NH$_3$* dissociation to NH$_2$* and H* on the Mo(110) surface at a Cp precoverage of 1.7 nm⁻², slab area 1.75 × 10⁻¹⁴ cm² per cell by r2SCAN+rVV10//rev-vdW-DF2 (remark: the same calculation in rev-vdW-DF2 missed its lab check on clean surfaces' barriers; the clean surface's cell may differ in width) => ΔE$_{TS}$ relative to the clean surface (gas-phase reference for both) 0.21 eV
N$_2$H$_4$(ads) → NH$_2$NH(ads) + H(ads) on acetylacetonate-covered Ru(0001) (2.5 ligands/nm²), 1.59 nm² cell, acac: acetylacetonate by r2SCAN+rVV10//rev-vdW-DF2 (remark: the same calculation in rev-vdW-DF2 missed its lab check on clean surfaces' barriers; the barrier may be too high, as the path starts above the reactants' lowest state; the clean surface's cell may differ in width) => ΔE$_{TS}$ relative to the clean surface (gas-phase reference for both) -0.14 eV